compound & space group & system & functional & remark & result \\
\hline
Si₂Ta₃W & No. 42 & - & r²SCAN & - & electron-phonon coupling constant λ 0.600; electron mean free path at 300 K 3.288 nm \\
HfS₄Sr₂ & No. 139 & - & AM05 & - & formation energy from the elements -1.78 eV atom⁻¹ \\
Be₂CdS₅Zn₂ & No. 160 & at 16 GPa & PET-OMAD-S (machine-learned potential) & - & average volume per atom 15.5 Å3/atom \\
AlInLaY & No. 44 & - & HSE06 & - & mean density of states in a window of roughly ±0.4 eV centred on EF 0.373 states/eV per atom \\
CaIInO₂ & No. 12 & - & r2SCAN+D3(BJ)-ATM & - & CBM effective mass 0.34 m_e \\
Ba₂BiO₆Sc & No. 148 & +2% (0001) biaxial strain & GGA-PBEsol & without LO-TO splitting & highest Γ-point phonon frequency 662 cm^-1 \\
PtNi2Si4 & R-3m & at 3 GPa & optB88-vdW & - & average volume per atom 13.8 Å3/atom \\
BaNaO₆ScW & No. 216 & - & GGA-PBEsol & doubtful & CBM effective mass 0.59 m_e \\
NbSi4GeC4 & Cm & - & HSE06 & - & formation energy from the elements 0.14 eV atom⁻¹ \\
CaMg6La & P-6m2 & - & r²SCAN & - & average volume per atom 27.4 Å3/atom \\
Be₂SSe & No. 122 & at 12 GPa & GGA-PBEsol & without LO-TO splitting & highest Γ-point phonon frequency 710 cm^-1 \\
SrPtPdZn & R3m & - & GGA-PBEsol & - & theoretical energy gap 0.00 eV \\
O₈PbSi₃ & No. 10 & - & PET-OMat-S (machine-learned potential) & - & average volume per atom 9.5 Å3/atom \\
Ag₂GaInTe₄ & No. 121 & - & HSE06 & - & average volume per atom 32.5 Å3/atom \\
Mg₂O₃Sr & No. 71 & - & GGA-PBEsol & - & theoretical Eg^dir 3.299 eV \\
CdCo₂NNi & No. 123 & - & PET-OMat-S (machine-learned potential) & - & C44 69.99 GPa; Poisson's ratio νH in the Hill approximation 0.306; polycrystalline longitudinal elastic wave velocity vl 5.657 km s⁻¹; vt (polycrystal) 2.992 km s⁻¹; θD from elastic constants 441.5 K \\
Pt₃SrTl₂ & No. 191 & - & PET-MAD-S 1.6 (machine-learned potential) & - & G_Hill 36.98 GPa; Hill Young's modulus EH 99.13 GPa; C11 134.7 GPa; C12 61.28 GPa; C13 91.65 GPa; C33 225.2 GPa \\
Y2CoAl3 & Cm & - & LDA & - & mean density of states in a window of roughly ±0.2 eV centred on EF 0.816 states/eV per atom \\
Ta₃Zr₅ & No. 123 & - & GGA-PBEsol & - & formation energy from the elements 0.15 eV atom⁻¹ \\
Cs₂Li₄PSb & No. 25 & - & HSE06 & - & theoretical Eg^dir 1.240 eV \\
CaBeSe2 & I-42d & - & AK13 & - & hole effective mass (harmonic mean over directions) 0.723 m_e \\
AlCuY₄Zn₂ & No. 166 & - & r2SCAN+D3(BJ) & - & formation energy from the elements -0.37 eV atom⁻¹ \\
Cd₄SSe₃ & No. 31 & at 4.5 GPa & HSE06 & - & average volume per atom 26.1 Å3/atom \\
Al6GaSb3As4 & R3m & - & r2SCAN+SOC & - & formation energy from the elements -0.41 eV atom⁻¹ \\